Simulation summary

crystal & symmetry & system & method & remark & E_f [eV] \\
\hline
ordered Hf₀.₅Zr₀.₅Ni₂ & #216 & neutral nickel-on-zirconium antisite defect, 24-atom cell, chemical potentials of the pure elements & hybrid DFT (HSE06) & doubtful: it includes the strain energy of another functional's geometry & -0.72 \\